Simulation summary

formula; symmetry; method; remark; highest Γ-point phonon frequency [cm^-1]
Ca3Ga; P4/mmm; PET-OMat-S (machine-learned potential); without LO-TO splitting; 159